At the TM level, Ge at the Co position in trigonal AlCo$_{2}$Si$_{2}$ (space group #164) (1 in every 12 substituted) shows a near-Fermi-level density of states (DOS, window half-width ≈ 0.4 eV) of 0.250 states/eV per atom.
According to LDA (VWN), URuSn (space group P31m) has a near-Fermi-level density of states (DOS, window half-width ≈ 0.4 eV) of 1.962 states/eV per atom, a degree of spin polarisation around E$_{F}$ of 58.66 % and a highest spin moment of any atom of 1.320 μ_B.
At the vdW-DF-C09 level, monoclinic Ga$_{2}$Ir$_{3}$La$_{3}$ (space group #11) shows a near-Fermi-level density of states (DOS, window half-width ≈ 0.4 eV) of 0.653 states/eV per atom.
At the r²SCAN level, Al at the Ni position in orthorhombic NiTi$_{3}$ (space group #44) (11.1% Al doping) shows a near-Fermi-level density of states (DOS, window half-width ≈ 0.4 eV) of 1.083 states/eV per atom.
At the GGA-PBEsol level, a two-dimensional structure of CuSn$_{3}$O$_{4}$ shows a near-Fermi-level density of states (DOS, window half-width ≈ 0.4 eV) of 0.125 states/eV per atom.
According to GGA-PBEsol, triclinic RhCoLa$_{6}$C$_{8}$ (space group #2) has a near-Fermi-level density of states (DOS, window half-width ≈ 0.4 eV) of 0.342 states/eV per atom and an energy of mixing ΔE$_{mix}$ (reference states: La$_{3}$CoC$_{4}$ and La$_{3}$RhC$_{4}$, both in space group C2/m) of 3.818 meV atom⁻¹.
At the r²SCAN+rVV10 level, orthorhombic Pt$_{2}$MoSiGe$_{2}$ (space group #26) shows a near-Fermi-level density of states (DOS, window half-width ≈ 0.4 eV) of 0.228 states/eV per atom.
At the BEEF-vdW level, Li at the Cu position (site 1 of 2) in orthorhombic Cu$_{3}$SbS$_{4}$ (space group #31) (1 in every 12 substituted) (remark: doubtful: the average over energy may be far from the value at the Fermi level itself, and can even change the other way) shows a near-Fermi-level density of states (DOS, window half-width ≈ 0.4 eV) of 0.221 states/eV per atom.
According to r²SCAN, rhombohedral ordered Hf$_{0.5}$Zr$_{1.5}$IrGa$_{3}$ (space group #160) has a near-Fermi-level density of states (DOS, window half-width ≈ 0.4 eV) of 0.574 states/eV per atom and an energy of mixing ΔE$_{mix}$ (reference states: Hf$_{2}$IrGa$_{3}$ and Zr$_{2}$IrGa$_{3}$, both in space group R-3m) of 0.641 meV atom⁻¹.
According to rVV10, trigonal In$_{5}$NiLa$_{3}$ (space group #157) has a near-Fermi-level density of states (DOS, window half-width ≈ 0.4 eV) of 0.622 states/eV per atom.
At the r²SCAN+SOC level, a neutral Si vacancy in Y2PtSi (space group Amm2) (24-atom cell) shows a near-Fermi-level density of states (DOS, window half-width ≈ 0.4 eV) of 0.529 states/eV per atom.
According to GGA-PBEsol, a neutral C vacancy defect in hexagonal Mo$_{5}$Ge$_{3}$C (space group #193) (36-atom simulation cell) has a near-Fermi-level density of states (DOS, window half-width ≈ 0.4 eV) of 0.804 states/eV per atom.